First-principles data

Cs3NiCl5 (space group P63/mcm)
functional: r²SCAN+U
density: 3.71 g/cm³
energy above competing phases: 117 meV/atom

AgAuF4 (space group I4/mcm)
functional: vdW-DF3-opt2
formation energy: -1.17 eV/atom

KCaAs (space group P63/mmc)
functional: r²SCAN+rVV10
net magnetic moment: 0.00 μB/atom

MgAgAs-type ErPtSb
functional: r²SCAN+rVV10
volume: 23.0 Å³/atom